Within r2SCAN, MgTa2S4 [Pnnm] is found to have a crystal density of 6.79 g/cc, an energy above the lowest-energy combination of other phases of 24 meV atom⁻¹ and an atomization energy per atom of 5.56 eV per atom.
Cs3BO3 [P-1, no. 2] (spin polarization neglected) was studied in PBE, where its crystal density equals 4.13 g/cc and its atomization energy per atom equals 4.38 eV per atom.
CoNi2O6 [P-31m, no. 162] was studied in r2SCAN+rVV10, where its crystal density equals 5.23 g/cc, its energy above the lowest-energy combination of other phases equals 52 meV atom⁻¹ and its atomization energy per atom equals 4.51 eV per atom.
CoNa2O3 [Cmcm, no. 63] was studied in r2SCAN, where its crystal density equals 2.98 g/cc and its atomization energy per atom equals 3.96 eV per atom.
Within r2SCAN+U, VCoNaSiO6 [C2, no. 5] is found to have a crystal density of 3.67 g/cc and an energy above the lowest-energy combination of other phases of 10 meV atom⁻¹.
Na4P2O7 [P1, no. 1] was studied in r2SCAN, where its crystal density equals 2.59 g/cc and its atomization energy per atom equals 4.77 eV per atom. When Na4P2O7 (hexagonal) is measured, the density is 2.534 g/cm³.
Mn2Bi2Tl3F13 [P1, no. 1] was studied in r2SCAN, where its crystal density equals 6.47 g/cc, its energy above the lowest-energy combination of other phases equals 69 meV atom⁻¹ and its atomization energy per atom equals 3.88 eV per atom.
MoHgLiF6 [P-31c, no. 163] was studied in r2SCAN+U, where its crystal density equals 5.77 g/cc and its energy above the lowest-energy combination of other phases equals 65 meV atom⁻¹.
PtO2F6 [P-1, no. 2] was studied in r2SCAN, where its crystal density equals 4.48 g/cc, its energy above the lowest-energy combination of other phases equals -48 meV atom⁻¹, its atomization energy per atom equals 2.86 eV per atom and its electronic density of states at the Fermi level N(EF) equals 0.58 per eV per atom.
BaBr6 [I4/mcm, no. 140] was studied in r2SCAN, where its crystal density equals 3.86 g/cc and its atomization energy per atom equals 2.48 eV per atom.
Within r2SCAN+U, LiNiVF7 [P-1] is found to have a crystal density of 3.76 g/cc and an energy above the lowest-energy combination of other phases of 35 meV atom⁻¹.
Within r2SCAN+U, VO2 [Fd-3m, no. 227] is found to have a crystal density of 2.03 g/cc, an energy above the lowest-energy combination of other phases of 125 meV atom⁻¹ and an electronic density of states at the Fermi level N(EF) of 0.20 per eV per atom. In experiments on VO2 (P21/c), the density is 4.65 g/cm³ (specific gravity).